First-principles data

1. iridium silver telluride (IrAgTe4) [P21/c, #14], (010) facet, 6.6 Å slab: DFT (LDA) (remark: doubtful: it includes the strain energy of another functional's geometry) surface energy 0.68 J/m2
2. hcp Sc, (0001) facet, 10.2 Å slab: rSCAN (remark: doubtful: it includes the strain energy of another functional's geometry) surface energy 1.35 J/m2
3. ordered Hf0.25Zr0.75O2 [Immm, #71], (010) facet, 3.5 Å slab: PET-OMAD-S (machine-learned potential) surface energy 1.95 J/m2
4. intermetallic TiW [Cmmm, #65], (100) facet, 9.4 Å slab: DFT-PBE (remark: doubtful: it includes the strain energy of another functional's geometry) surface energy 2.67 J/m2
5. InBSb2 [P3m1, #156], (11-20) facet, 4.0 Å slab: DFT (LDA) (remark: doubtful: it includes the strain energy of another functional's geometry) surface energy 0.36 J/m2
6. magnesium zinc oxide (Mg2ZnO3) [P-3m1, #164], (10-10) facet, 7.8 Å slab: DFT-PBEsol surface energy 2.67 J/m2
7. InGa2B2P5 [I-4m2, #119], (100) facet, 5.4 Å slab: MACE-MPA-0 (machine-learned potential) surface energy 0.62 J/m2
8. Mn2PAs [Pmc21], (010) surface, 17.7 Å film: PET-OMat-S (machine-learned potential) surface energy 1.76 J/m2
9. intermetallic RbAu4In2 [I4/mcm, #140], (101) facet, 12.1 Å slab: r2SCAN+SOC (remark: doubtful: it includes the strain energy of another functional's geometry) surface energy 0.62 J/m2
10. hafnium zirconium nitride (HfZr2N3) [P21/m, #11], (100) facet, 11.2 Å slab: MACE-MPA-0 (machine-learned potential) surface energy 2.34 J/m2
11. intermetallic Ag3Al4 [R3m, #160], (11-20) facet, 5.8 Å slab: DFT-PBEsol surface energy 1.05 J/m2
12. ordered K0.5Na0.5Au [P4/mmm, #123], (110) facet, 5.3 Å slab: PET-OMAD-S (machine-learned potential) surface energy 0.22 J/m2
13. magnesium nickel oxide (MgNi2O3) [P-3m1, #164], (10-10) facet, 7.7 Å slab: PW91 (remark: doubtful: it includes the strain energy of another functional's geometry) surface energy 2.33 J/m2
14. PtSn4 [Ccce], (001) surface, 12.7 Å film: PET-OMat-S (machine-learned potential) surface energy 0.55 J/m2
15. intermetallic Zr3Ga2 [P4/mbm, #127], (100) facet, 10.9 Å slab: DFT-PBEsol surface energy 2.20 J/m2
16. intermetallic Li2MgAg4Zn [R-3m, #166], (10-10) facet, 3.9 Å slab: PET-OMAD-S (machine-learned potential) surface energy 0.98 J/m2